Task: estimate the HSE06 result for KSbBr4 [C2/c].
Answer: theoretical minimum vertical gap between the valence and conduction bands 3.48 eV

Task: estimate the HSE06 result for PbTiOF4 [C2].
Answer: theoretical minimum vertical gap between the valence and conduction bands 5.29 eV and theoretical band gap in the presence of spin-orbit coupling 5.05 eV

Q: What does HSE06 give for NaAlS2 [C2/c]?
A: The theoretical minimum vertical gap between the valence and conduction bands is 4.37 eV.

Q: What does HSE06 give for LiSr2MnH6 [Fm-3m]?
A: The theoretical minimum vertical gap between the valence and conduction bands is 3.40 eV.

Task: estimate the HSE06 result for AgScSe2 [P-3m1].
Answer: theoretical minimum vertical gap between the valence and conduction bands 2.13 eV

Task: estimate the HSE06 result for BaCuScTe3 [Cmcm].
Answer: theoretical minimum vertical gap between the valence and conduction bands 1.25 eV

Q: What does HSE06 give for CdCN2 [R-3m]?
A: The theoretical minimum vertical gap between the valence and conduction bands is 3.73 eV.

Task: estimate the HSE06 result for Pb(NO3)F [Amm2].
Answer: theoretical minimum vertical gap between the valence and conduction bands 4.54 eV

Q: What does HSE06 give for BaInGeH [P3m1]?
A: The theoretical minimum vertical gap between the valence and conduction bands is 0.83 eV, the density is 5.67 g/cm3 and the E_hull (compound itself excluded from the hull) is -32 meV per atom.

Q: What does HSE06 give for TlAsTe2 [Cc]?
A: The theoretical minimum vertical gap between the valence and conduction bands is 1.47 eV.

Q: What does HSE06 give for SrPtCl6 [R-3m]?
A: The theoretical minimum vertical gap between the valence and conduction bands is 2.85 eV.

Task: estimate the HSE06 result for Tl3SbS3 [R3m].
Answer: theoretical minimum vertical gap between the valence and conduction bands 1.11 eV